Calculated properties

Li2GaVO4 in C2/m, on the lattice of Li2GaAlO4 by PBEsol -> density of states within about 0.2 eV of the Fermi level 0.347 states/eV per atom, spin polarisation near the Fermi level 99.93 %, largest spin moment on one atom 1.437 μB
RuPdNi2Si2Ge2 in Pm by PBEsol -> density of states within about 0.2 eV of the Fermi level 0.275 states/eV per atom
Co5RuTaTi in Pmm2, +2% biaxial strain parallel to (100), zero out-of-plane strain by PBEsol -> density of states within about 0.2 eV of the Fermi level 1.217 states/eV per atom, energy relative to the unstrained cell 15.68 meV/atom, mean in-plane stress, positive in tension 10.51 GPa
MnP-type NiSi in Pnma, (001)-plane biaxial strain: -0.8% by LDA (remark: doubtful: the k-mesh, or the interpolation on it, may be too coarse) -> density of states within about 0.2 eV of the Fermi level 0.263 states/eV per atom
Bi2PbSn in R3m by PBE -> density of states within about 0.2 eV of the Fermi level 0.602 states/eV per atom, mean Fermi velocity 9.049 10⁵ m/s
NV in Fm-3m, under an applied pressure of 10 GPa by revTPSS -> density of states within about 0.2 eV of the Fermi level 0.808 states/eV per atom, mean Fermi velocity 4.456 10⁵ m/s
N2Nb3Ti in Imm2 by r2SCAN -> density of states within about 0.2 eV of the Fermi level 0.664 states/eV per atom
GePt2 in P63/mmc, same cell size and shape as Ni2Ge by r2SCAN -> density of states within about 0.2 eV of the Fermi level 0.356 states/eV per atom